{"formula": "La2Mn2Al2C", "sg": "C2/m, No. 12", "xc": "PBEsol", "net spin moment [Bohr magnetons per atom]": 0.42}
{"formula": "UWB4", "sg": "Cmmm", "xc": "PBEsol", "remark": "doubtful", "net spin moment [Bohr magnetons per atom]": 0.11}
{"formula": "MgZrIrCo", "sg": "P-43m, No. 215", "xc": "r2SCAN", "net spin moment [Bohr magnetons per atom]": 0.16}
{"formula": "Hf4Fe3Ir", "sg": "P4/mmm, No. 123", "xc": "HSE06", "net spin moment [Bohr magnetons per atom]": 0.57}